* amorphous SiO2 with 4.1 OH per nm², reaction O-H* + AlMe2(OiPr) → O-AlMe(OiPr)* + CH4 (first ligand exchange), 1.45 nm² cell: rev-vdW-DF2//r²SCAN+rVV10 (remark: not checked against measurements; one patch of a glass that a learned potential made; the reference surface relaxed to a lower form) adsorption energy before reaction (negative if bound) -1.62 eV, overall reaction energy, from separated reactants to separated products -2.92 eV, ΔE_rxn from the separated reactants to the adsorbed products, prior to desorption -2.18 eV
* NF3/Si(100) adsorption system, bare p(2×2) substrate with buckled dimers, intact molecule, surface coverage 0.85 nm^-2: ωB97M-V//r²SCAN+rVV10 (remark: the same calculation in r2SCAN+rVV10 missed its lab check; at best metastable, as a reacted form is lower in r2SCAN+rVV10) adsorption energy E_ads (negative = exothermic) -0.34 eV
* intermediate in the aqueous cleavage of the Si-Si bond of Si(OH)2-Si on an edge of a ten-atom cage cut from silicon and capped with H, as on a (100) face (a cluster model of silicon) by water, 3 further explicit waters, in pure water, direct path with no adduct; at this point: with the bond broken and a new group on the center: B3LYP-D4/C-PCM length of the Si–Si bond to the leaving group 4.178 Å
* CO* on Si-terminated NiSi2(111): optB88-vdW//rev-vdW-DF2 (remark: the same calculation in rev-vdW-DF2 missed its lab check) E_ads (negative if bound) -0.27 eV, E_f [CH4(g)/H2O(g)/H2(g) reference] 2.37 eV
* bare amorphous Al2O3, C atom (in C2H6Al; bonded to 3 H and Al) of reacted AlMe3 (split into C2H6Al (on Al and O) and CH3 (on Al)), coverage 0.90 per nm²: PBEsol ΔSCF on r²SCAN+rVV10 geometries (remark: not checked against measurements; one small patch, and a learned potential made the glass; other products may be lower) ΔEB(C 1s) relative to gaseous Me3Al (reference C bound to 3 H and Al) 0.29 eV
* interstitially incorporated Cu in amorphous Ta50Si20N30, initial guess: largest voids, structure relaxed, mean across sites: r²SCAN (remark: a learned potential made the glass) Bader effective charge of Cu at its stable site, positive for electron loss -0.45 e, volume of the Bader basin of Cu at its resting site 13.3 Å^3, Cu magmom, relaxed site 0.0 Bohr magnetons, d_min(Cu–X) at rest, X = any neighbouring atom 2.18 Å
* product-complex minimum on the gas-phase potential energy surface for the protolysis WCl5 + N2H4 → W(NH2NH)Cl4 + HCl, multiplicity = 2: r²SCAN-D4//ωB97X-D3(BJ) (remark: not checked against measurements; strong spin-orbit coupling is left out) enthalpy relative to the separated reactants at 298 K -72.9 kJ/mol
* wolfram (space group No. 229), under hydrostatic tension: r²SCAN (remark: past the first instability in r2SCAN) stress under hydrostatic tension at 12% mean linear strain 52.6 GPa, stress under hydrostatic tension at 14% mean linear strain 53.9 GPa, stress under hydrostatic tension at 16% mean linear strain 54.1 GPa, stress under hydrostatic tension at 18% mean linear strain 53.6 GPa, stress under hydrostatic tension at 20% mean linear strain 52.4 GPa
* silyl-transfer reaction Ta(CH3)3Cl2 + SiH4 → Ta(SiH3)(CH3)2Cl2 + CH4 in the gas phase: PBE0-D3(BJ)//ωB97X-D3(BJ) (remark: not checked against measurements) ΔHr(T = 298 K) -14.7 kJ/mol
* gas-phase reaction Zr(OEt)4 + NH3 → Zr(NH2)(OEt)3 + EtOH: r²SCAN-D4//PBE0-D3(BJ) (remark: not checked against measurements; the saddle lies below the separated products; the barrier from the reactants' complex may be much higher) one-step enthalpic barrier at 298 K, measured from the isolated reactants 26.7 kJ/mol
* am-InGaZnO4, O atom (bonded to 1 In, 2 Ga and 1 Zn; 2.91 Å from the defect) at an O vacancy (charge +2; the missing O was bonded to 2 In and 1 Ga; nearest metals Ga at 2.4 Å, In at 2.5 Å, In at 2.5 Å, Ga at 3.0 Å and Zn at 3.1 Å): LAK on r²SCAN geometries (remark: such values missed their lab check; a learned potential made the glass) ¹⁷O NMR quadrupolar coupling parameter C_Q 2.45 MHz
* fluorite calcium difluoride, F(i)-V(Ca) associate, charge -1, atom: Ca with 8 F at 2.22 to 2.74 Å, 3.7 Å from the defect: HSE06 ΔSCF on r²SCAN geometries (remark: such values missed their lab check, which had only other elements) change in calcium 2p binding energy from its perfect-crystal value -0.41 eV
* atomic O adsorbed on Al-terminated θ-CuAl2(001) precovered with 10.9 O per nm², surface cell area 1.46 nm²: RPBE//rev-vdW-DF2 (remark: the same calculation in rev-vdW-DF2 missed its lab check on clean surfaces; the surface itself rearranges; the layer rearranges into a higher form than its reference, and a lower one may exist; the layer has a lower arrangement that the search missed; may include a further rebuilding of the surface) formation energy with H2O(g) and H2(g) as reference states -2.12 eV, E_ads − E_ads(clean surface), positive if weaker -0.38 eV
* ligand exchange reaction [Zn(H2O)6]²⁺ + CH4N2O → [Zn(CH4N2O)(H2O)5]²⁺ + H2O in water, ligand, in any protonation state: urea: PBE0-D3(BJ)/SMD//B3LYP-D4 with 12 explicit outer waters (remark: the same calculation in ωB97M-V/SMD missed its lab check; the method's mean absolute error on like measurements is 2.2 log units) log10 of the association constant at 25 °C 0.7
* amorphous multicomponent oxide with In, Ga and Zn cations in a mole ratio of 5:1:3, O atom (bonded to 2 In and 1 Ga; 2.83 Å from the defect) at an O vacancy (charge +2; the missing O was bonded to 1 Ga and 2 Zn; nearest metals Zn at 2.4 Å, Zn at 2.5 Å, Ga at 2.7 Å, In at 2.9 Å and Ga at 3.4 Å): r²SCAN (remark: not checked against measurements; a learned potential made the glass; without the cell's charged background, about 0.2 eV higher per unit of positive charge; with the core hole its sign may differ) initial-state oxygen 1s core-electron binding energy minus its mean value in the film without defects 0.53 eV, defect-induced initial-state shift in the O 1s binding energy of the same atom 0.12 eV
* intermediate 1 in the scission of the Si-N bond of SiCN (cluster model Si(NH2)3-NHSi(CH3)3) by the OH⁻ anion in an aqueous medium, 3 further explicit waters, etchant at 1 mol/L, associative path; at this point: adduct: ωB97M-V/SMD//B3LYP-D4 Wiberg bond order (WBO) of the silicon–nitrogen bond to the leaving group 0.70, net atomic charge of the silicon centre from intrinsic atomic orbitals 1.69 e, IAO charge on the leaving N -1.14 e, Wiberg index of the Si–O bond just formed 0.52